[rev-vdW-DF2] an adlayer of atomic Cl on Mo(111), 1.2 nm² cell: φ (coverage 0.8 nm⁻²) = 4.32 eV, Δq_Bader per adsorbate (mean, negative for electron gain) at 0.8 nm⁻² = -0.63 e, φ (coverage 3.3 nm⁻²) = 4.49 eV, Δq_Bader per adsorbate (mean, negative for electron gain) at 3.3 nm⁻² = -0.62 e, φ (coverage 5.8 nm⁻²) = 4.70 eV, Δq_Bader per adsorbate (mean, negative for electron gain) at 5.8 nm⁻² = -0.60 e
[rev-vdW-DF2//r2SCAN+rVV10] initially bare W(110), after adsorbing 3.5 O per nm², 0.85 nm² cell (remark: r2SCAN+rVV10 missed its lab check on level shifts): surface work function = 4.97 eV, ΔΦ relative to the unmodified surface = -0.03 eV